{"compound": "Mo₃Si", "space_group": "No. 223", "system": "Cr₃Si prototype, [100] tensile loading, all other stresses zero", "method": "r²SCAN", "true stress at 1% tensile strain [GPa]": 4.09, "true stress at 2.5% tensile strain [GPa]": 9.67, "true stress at 5% tensile strain [GPa]": 17.6, "true stress at 7.5% tensile strain [GPa]": 24.0, "true stress at 10% tensile strain [GPa]": 29.0, "true stress at 12.5% tensile strain [GPa]": 32.8}
{"compound": "Ti2AlC", "space_group": "P63/mmc", "system": "MAX-phase structure, in tension along [10-10], other stresses relaxed", "method": "RPBE", "true stress at 1% tensile strain [GPa]": 2.66, "true stress at 2.5% tensile strain [GPa]": 6.40, "true stress at 5% tensile strain [GPa]": 12.0, "true stress at 7.5% tensile strain [GPa]": 16.7, "true stress at 10% tensile strain [GPa]": 20.6, "true stress at 12.5% tensile strain [GPa]": 23.6}
{"compound": "TaC", "space_group": "No. 225", "system": "[110] tensile deformation with full transverse and shear relaxation", "method": "RPBE", "remark": "past the first instability in r2SCAN", "true stress at 40% tensile strain [GPa]": 56.8, "true stress at 42.5% tensile strain [GPa]": 55.7}
{"compound": "PtAl₂", "space_group": "No. 225", "system": "fluorite lattice, [100] tensile loading under constant 4 GPa hydrostatic confinement, all other strains free to relax, stress and strain as increments from the hydrostatic preload", "method": "RPBE", "remark": "past the first instability in r2SCAN", "true stress at 55% tensile strain [GPa]": 36.7, "true stress at 57.5% tensile strain [GPa]": 36.5, "true stress at 60% tensile strain [GPa]": 36.1, "true stress at 62.5% tensile strain [GPa]": 35.4}
{"compound": "NbAl₃", "space_group": "No. 139", "system": "D0_22, uniaxial-strain loading perpendicular to (110), no lateral relaxation", "method": "RPBE", "true stress at 18% tensile strain [GPa]": 23.9, "true stress at 21% tensile strain [GPa]": 24.4, "true stress at 24% tensile strain [GPa]": 24.3, "true stress at 27% tensile strain [GPa]": 23.7}
{"compound": "TiAl", "space_group": "No. 123", "system": "L10 phase, relaxed tension in the [101] direction", "method": "GGA-PBEsol", "true stress at 13.6% tensile strain [GPa]": 13.0, "true stress at 15% tensile strain [GPa]": 12.9, "true stress at 17.5% tensile strain [GPa]": 10.9}
{"compound": "Mo", "space_group": "Im-3m", "system": "ordered alloy with Sc on 1 of 16 Mo sites, neutral Mo15Sc cell of symmetry Pm-3m, in tension along [100], other stresses relaxed", "method": "RPBE", "true stress at 1% tensile strain [GPa]": 3.26, "true stress at 2.5% tensile strain [GPa]": 7.80, "true stress at 5% tensile strain [GPa]": 14.3, "true stress at 7.5% tensile strain [GPa]": 19.4, "true stress at 10% tensile strain [GPa]": 23.2, "true stress at 12.5% tensile strain [GPa]": 25.0}
{"compound": "W", "space_group": "No. 229", "system": "ordered alloy with Cu substituting for 1 of 16 W atoms, neutral W₁₅Cu supercell, space group Pm-3m, uniaxial tension along [100], transverse stresses relaxed", "method": "r²SCAN", "true stress at 1% tensile strain [GPa]": 3.81, "true stress at 2.5% tensile strain [GPa]": 9.00, "true stress at 5% tensile strain [GPa]": 16.3, "true stress at 7.5% tensile strain [GPa]": 21.6, "true stress at 10% tensile strain [GPa]": 24.4, "true stress at 12.5% tensile strain [GPa]": 25.3}
{"compound": "TiO2", "space_group": "I41/amd", "system": "anatase structure, in tension along [110], other stresses relaxed", "method": "RPBE", "remark": "past the first instability in r2SCAN", "true stress at 37.5% tensile strain [GPa]": 37.6, "true stress at 40% tensile strain [GPa]": 37.8, "true stress at 42.5% tensile strain [GPa]": 37.7, "true stress at 45% tensile strain [GPa]": 37.4, "true stress at 47.5% tensile strain [GPa]": 36.9}
{"compound": "Ru", "space_group": "No. 225", "system": "[110] tensile deformation with full transverse and shear relaxation", "method": "RPBE", "remark": "past the first instability in r2SCAN", "true stress at 5% tensile strain [GPa]": 18.7, "true stress at 7.5% tensile strain [GPa]": 25.6, "true stress at 10% tensile strain [GPa]": 30.6, "true stress at 12.5% tensile strain [GPa]": 33.9, "true stress at 15% tensile strain [GPa]": 35.1, "true stress at 16.2% tensile strain [GPa]": 35.0}
{"compound": "AlN", "space_group": "No. 216", "system": "[100] tensile deformation with full transverse and shear relaxation", "method": "RPBE", "remark": "past the first instability in r2SCAN", "true stress at 37.5% tensile strain [GPa]": 80.4, "true stress at 40% tensile strain [GPa]": 81.9, "true stress at 42.5% tensile strain [GPa]": 82.8, "true stress at 45% tensile strain [GPa]": 83.0, "true stress at 47.5% tensile strain [GPa]": 82.4, "true stress at 50% tensile strain [GPa]": 80.8}
{"compound": "SiC", "space_group": "No. 186", "system": "wurtzite-type, stretched along [0001] with transverse and shear stresses relaxed to zero", "method": "RPBE", "true stress at 1% tensile strain [GPa]": 5.02, "true stress at 2.5% tensile strain [GPa]": 12.2, "true stress at 5% tensile strain [GPa]": 22.8, "true stress at 7.5% tensile strain [GPa]": 31.5, "true stress at 10% tensile strain [GPa]": 38.1, "true stress at 12.5% tensile strain [GPa]": 42.0}
{"compound": "InP", "space_group": "F-43m", "system": "ordered alloy with Al on 1 of 8 In sites, neutral In7AlP8 cell of symmetry F-43m, in tension along [111], other stresses relaxed", "method": "r²SCAN", "true stress at 1% tensile strain [GPa]": 1.18, "true stress at 2.5% tensile strain [GPa]": 2.90, "true stress at 5% tensile strain [GPa]": 5.66, "true stress at 7.5% tensile strain [GPa]": 8.21, "true stress at 10% tensile strain [GPa]": 10.4, "true stress at 12.5% tensile strain [GPa]": 12.0}
{"compound": "Mo₃Al", "space_group": "No. 223", "system": "Cr₃Si prototype, [111] tensile loading, all other stresses zero", "method": "GGA-PBEsol", "true stress at 1% tensile strain [GPa]": 2.85, "true stress at 2.5% tensile strain [GPa]": 6.91, "true stress at 5% tensile strain [GPa]": 13.2, "true stress at 7.5% tensile strain [GPa]": 18.6, "true stress at 10% tensile strain [GPa]": 23.3, "true stress at 12.5% tensile strain [GPa]": 27.2}